monoclinic LaScSi₂O₇ [C2, monoclinic] (at 12 gigapascals) was studied in GGA-PBE, where its hole effective mass (harmonic mean over directions) equals 1.439 m_e.